{"compound": "3R-NbSe2", "method": "vdW-DF3-opt2", "E_f [eV per atom]": -0.87}
{"compound": "monoclinic Dy4MgS7", "space_group": "C2/m, No. 12", "system": "(10-1) facet", "method": "r2SCAN+rVV10", "surface formation energy [J m⁻²]": 0.86}
{"compound": "tetragonal Ti3SiO8", "space_group": "I-42m, No. 121", "method": "DD-r2SCANH", "computed electronic band gap [eV]": 4.23}
{"compound": "RhSbS", "space_group": "P213", "system": "(110) surface", "method": "r2SCAN+rVV10", "surface formation energy [J m⁻²]": 1.62}
{"compound": "monoclinic PrVO3", "space_group": "P21/c, No. 14", "system": "double counting: following, bands: r2scan, kelvin: 600, wavelength: 633", "method": "r2SCAN+DMFT at 600 K with a U on the anions, paramagnetic, at long wavelengths", "DMFT refractive index n in the long-wavelength limit": 2.03}
{"compound": "cubic Fe2CrAl", "space_group": "F-43m, No. 216", "system": "(331) facet", "method": "r2SCAN meta-GGA", "surface formation energy [J m⁻²]": 2.26}
{"compound": "tetragonal ThPtAl6", "space_group": "P4/mmm, No. 123", "method": "r2SCAN meta-GGA", "E_f [eV per atom]": -0.59}
{"compound": "tetragonal SrPd2Zn2", "space_group": "I4/mmm, No. 139", "system": "(101) facet", "method": "r2SCAN meta-GGA", "surface formation energy [J m⁻²]": 1.01}
{"compound": "monoclinic CuGaTeSe", "space_group": "Cc, No. 9", "method": "r2SCANh", "remark": "without LO-TO splitting", "highest phonon wavenumber at q = 0 (without LO–TO splitting) [1/cm]": 238}
{"compound": "Bi4Se2S", "space_group": "R-3m", "method": "r2SCAN+D4", "E_f [eV per atom]": -0.31}
{"compound": "tetragonal ScMgMo", "space_group": "P4/nmm, No. 129", "method": "r2SCAN meta-GGA", "E_f [eV per atom]": -0.03}
{"compound": "triclinic RuMo2Se4", "space_group": "P-1, No. 2", "system": "(001) facet", "method": "r2SCAN meta-GGA", "ionization energy [eV]": 5.40}
{"compound": "hexagonal YPdZn", "space_group": "P-62m, No. 189", "system": "(11-20) facet", "method": "r2SCAN meta-GGA", "surface formation energy [J m⁻²]": 1.26}
{"compound": "Pt2AsSe", "space_group": "P-6m2", "method": "r2SCAN+rVV10", "spin polarization of the current (negative for minority spin) [%]": 0.00, "√⟨v_F²⟩ [10⁵ m/s]": 7.31, "minimum plasma energy ħω_p over all directions [eV]": 5.87, "resistivity–MFP product [10⁻¹⁶ Ω m²]": 8.9, "ρλ along the best axis [10⁻¹⁶ Ω m²]": 6.7, "resistivity–mean free path product along the least favorable axis [10⁻¹⁶ Ω m²]": 10.7}
{"compound": "monoclinic La2SiO5", "space_group": "P21/c, No. 14", "method": "PBE0", "atomic volume [A^3/atom]": 14.7}
{"compound": "Ba3Nb2O7", "space_group": "I4/mmm", "method": "r2SCAN meta-GGA", "shear modulus μ [GPa]": 70, "Young modulus [GPa]": 180}